Computed values

LAK on r²SCAN geometries run on InGaZnO4 in the amorphous phase, Zn atom (bonded to 4 O; 2.82 Å from the defect) at an O vacancy holding two H (charge 0; as one H on metal and a hydroxyl; the missing O was bonded to 3 In; nearest metals In at 2.0 Å, In at 2.2 Å, In at 2.3 Å, Zn at 3.0 Å and In at 3.2 Å) (remark: such values missed their lab check; a learned potential made the glass; includes a lasting rearrangement of the glass) finished: ⁶⁷Zn NMR quadrupolar coupling parameter C_Q = 24.0 MHz